First-principles data

With PET-OMAD-S (machine-learned potential), we obtain for rock-salt GaN [Fm-3m] an elastic Debye temperature of 715.3 K. In experiments on GaN (wurtzite, P63mc), the Debye temperature is 600 K. With rev-vdW-DF2, we obtain for Al1 C2 Ti1 [P4/mmm] an elastic Debye temperature of 798.7 K. With GGA-PBE, we obtain for Hg1 Mg1 Te4 Zn2 [P-4m2] an elastic Debye temperature of 180.4 K. With GGA-PBE, we obtain for rock-salt CrN (remark: not the ground state) an elastic Debye temperature of 655.9 K. With GGA-PBEsol, we obtain for MgZnGe2O6 [R3] an elastic Debye temperature of 590.0 K. Calculations on Cd4TeSe2S [P-42m] with GGA-PBEsol yield an elastic Debye temperature of 181.7 K. Calculations on Ga2NP [P-4m2] with DFT-LDA yield an elastic Debye temperature of 499.6 K. Calculations on H2 K1 Rb1 [P4/mmm] with GGA-PBE yield an elastic Debye temperature of 239.7 K. With GFN1-xTB (tight binding), we obtain for Ge2 Si1 Sn3 [Cm] an elastic Debye temperature of 222.1 K. Calculations on B1 SiC with SevenNet-l3i5 (machine-learned potential) yield an elastic Debye temperature of 1117 K. When SiC (phase not stated) is measured, the Debye temperature is 1200 K (298 K). With GGA-PBE, we obtain for Os1 P1 Sb1 [Pmn2_1] an elastic Debye temperature of 405.5 K. Calculations on Co [Fm-3m] with GGA-PBEsol yield an elastic Debye temperature of 538.7 K. In experiments on it, the Debye temperature is 410 K (cubic). Calculations on AlB3N3P [Cm] with GFN1-xTB (tight binding) yield an elastic Debye temperature of 782.3 K. Calculations on hcp Ru [P63/mmc] with r²SCAN yield an elastic Debye temperature of 573.5 K. In the lab, it shows a Debye temperature of 580 K (A3). Calculations on Cd1 Co1 F4 [Cmmm] with GGA-PBEsol yield an elastic Debye temperature of 324.1 K. Calculations on Al2AsSb [P-4m2] with GGA-PBE yield an elastic Debye temperature of 324.7 K. Calculations on ZrHf3O8 [Cmmm] with r²SCAN+rVV10 yield an elastic Debye temperature of 509.5 K. Calculations on Al1 H1 O2 [Pmn2_1] with r²SCAN+D4+SOC yield an elastic Debye temperature of 1119 K. With GGA-PBE, we obtain for N1 Pr1 [Fm-3m] an elastic Debye temperature of 387.1 K. With GGA-PBE, we obtain for wurtzite-stannite MgCu2SiS4 an elastic Debye temperature of 367.5 K. Calculations on Pd2GeSi [P4/mmm] with GGA-PBE yield an elastic Debye temperature of 218.6 K. With r²SCAN, we obtain for Si1 Sn1 [P3m1] an elastic Debye temperature of 335.5 K. Calculations on In1 O3 Sc1 [R3c] with PW91 yield an elastic Debye temperature of 502.9 K. With GFN1-xTB (tight binding), we obtain for C3 Ge13 [Cm] (remark: doubtful: it relaxed to a cell whose proportions differ from the given one's by over 8%) an elastic Debye temperature of 313.6 K.